{"formula": "amorphous InGaZnO4 quenched at 3 K/ps", "case": "O atom (bonded to 1 Ga and 2 Zn; 2.43 Å from the defect) at interstitial H (charge +1; as a hydroxyl; nearest metals Zn at 2.4 Å, In at 2.7 Å, Zn at 2.9 Å, Ga at 3.0 Å and Zn at 3.0 Å)", "xc": "r²SCAN", "remark": "such values missed their lab check; a learned potential made the glass; includes a lasting rearrangement of the glass", "quadrupole coupling C_Q of ¹⁷O [MHz]": -4.96, "field-gradient asymmetry η": 0.89}